HSE06 hybrid DFT run on PbCsICl2 (space group P4/mmm) finished: theoretical E_gap = 2.2 eV